Within PBE, a neutral As_i center in AsGa2N (P3m1, #156) (36-atom cell) is found to have a density of electronic states g(E) within roughly 0.4 eV on either side of the Fermi level of 0.185 states/eV per atom.
Within r2SCAN, a neutral V_W center in a sheet of Se4TaW (36-atom cell) is found to have a density of electronic states g(E) within roughly 0.4 eV on either side of the Fermi level of 0.450 states/eV per atom.
Within AM05, a neutral V_Ni center (site 2 of 2) in Ni3Sn (Pmmn, #59) (32-atom cell) is found to have a density of electronic states g(E) within roughly 0.4 eV on either side of the Fermi level of 0.782 states/eV per atom.
GaIn4Sb5 (R3m, #160) was studied in PBE (remark: doubtful), where its density of electronic states g(E) within roughly 0.4 eV on either side of the Fermi level equals 0.036 states/eV per atom.
Within PBE, a neutral Zn_Al center in AlZn (R-3m, #166) (50-atom cell) (remark: doubtful: the k-mesh, or the interpolation on it, may be too coarse) is found to have a density of electronic states g(E) within roughly 0.4 eV on either side of the Fermi level of 0.327 states/eV per atom.
A freestanding sheet of LaNdTe6 was studied in r2SCAN, where its density of electronic states g(E) within roughly 0.4 eV on either side of the Fermi level equals 0.368 states/eV per atom, its spin polarisation near the Fermi level equals 15.43 % and its maximum local spin moment equals 3.116 μB.
Within optB88-vdW, As substituting for S (site 1 of 4) in NbW2MoS8 (P-6m2) (1 in 24) (remark: doubtful) is found to have a density of electronic states g(E) within roughly 0.4 eV on either side of the Fermi level of 0.281 states/eV per atom.
Cu2MgO3 (Pmmn, #59) was studied in LDA, where its density of electronic states g(E) within roughly 0.4 eV on either side of the Fermi level equals 0.346 states/eV per atom.
Within r2SCAN, a Hg_Si center in Heusler Co2MnSi (1 in 8) is found to have a density of electronic states g(E) within roughly 0.4 eV on either side of the Fermi level of 0.353 states/eV per atom, a total magnetization of the cell of 38.17 μB and a maximum local spin moment of 3.130 μB.
A neutral V_O center in OSiZr (P4/nmm, #129) (24-atom cell) was studied in PBEsol, where its density of electronic states g(E) within roughly 0.4 eV on either side of the Fermi level equals 0.238 states/eV per atom.
Within r2SCAN, a neutral H interstitial in Hf2TiC3 (I4/mmm) (30-atom cell) is found to have a density of electronic states g(E) within roughly 0.4 eV on either side of the Fermi level of 0.141 states/eV per atom.
Zr3C2 (R3m) was studied in PBE (remark: doubtful: the average over energy may be far from the value at the Fermi level itself, and can even change the other way), where its density of electronic states g(E) within roughly 0.4 eV on either side of the Fermi level equals 0.445 states/eV per atom.
ZrWGa6 (C2/m) was studied in r2SCAN, where its density of electronic states g(E) within roughly 0.4 eV on either side of the Fermi level equals 0.286 states/eV per atom.
Within PBEsol, a neutral V_Nb center in bcc Nb (32-atom cell) (remark: doubtful) is found to have a density of electronic states g(E) within roughly 0.4 eV on either side of the Fermi level of 1.226 states/eV per atom.
Within PBE, a Ta_Hf center in HfZr (P-6m2, #187) (1 in 18) is found to have a density of electronic states g(E) within roughly 0.4 eV on either side of the Fermi level of 0.991 states/eV per atom.
Within RPBE, TiNbCo4 (F-43m) is found to have a density of electronic states g(E) within roughly 0.4 eV on either side of the Fermi level of 1.451 states/eV per atom, a spin polarisation near the Fermi level of -9.29 % and a maximum local spin moment of 0.371 μB.